## trigonal Ca6Sn2O (calcium tin oxide) (P-3m1, trigonal), (10-11) facet, 12.3 Å thick film
r2SCAN results
theoretical band gap: 0.00 eV

## RbNa2Bi (Fm-3m), (110) surface, 11.3 Å film
HISS results
remark: doubtful: it includes the strain energy of another functional's geometry
surface energy: 0.24 J m-2

## Ag2HgSI2 (Cmc21)
HSE06 results
theoretical band gap: 2.34 eV

## monoclinic HfTeSe4 (C2/m, monoclinic)
TASK results
orientationally averaged effective hole mass (harmonic average): 0.229 m_e

## VSn2 (P6222)
HSE06 results
net spin moment: 0.34 μ_B/atom

## hexagonal Ti3ZnN (titanium zinc nitride) (P63/mmc, hexagonal), (10-10) facet, 4.9 Å thick film
HSE06 results
average DOS within approximately ±0.2 eV of the Fermi level: 0.843 states/eV per atom

## Zr5N5O2 (C2/m), neutral N vacancy (4-fold site), 36-atom cell
HSE06 results
average DOS within approximately ±0.4 eV of the Fermi level: 0.116 states/eV per atom

## tetragonal CaRh2GaGe (calcium rhodium gallium germanide) (I4mm, tetragonal)
MACE-MPA-0 (machine-learned potential) results
mean atomic volume: 18.6 Å3/atom

## monoclinic In3GaTeS3 (Pm, monoclinic), neutral indium-on-gallium antisite defect, vs. pure elements, 32 atoms/cell
HSE06 results
remark: doubtful: it includes the strain energy of another functional's geometry
E_f: -0.07 eV

## monoclinic La-Y-Cu-Al compound LaY2Cu2Al7 (C2/m, monoclinic), neutral native copper interstitial, vs. pure elements, 36 atoms/cell
vdW-DF results
remark: doubtful: it includes the strain energy of another functional's geometry
E_f: 2.80 eV

## (101) α-cristobalite SiO2 surface, 12.3 Å thick film
r2SCAN+D4 results
surface energy: 0.75 J m-2
experiment: SiO2 (phase not stated): mean surface energy = 0.307 J/m² (silica)

## (10-11) rhombohedral Ir-Pd-Sn compound IrPd2Sn4 surface (R-3m, rhombohedral), 10.8 Å thick film
r2SCAN+SOC results
remark: doubtful: it includes the strain energy of another functional's geometry
surface energy: 0.92 J m-2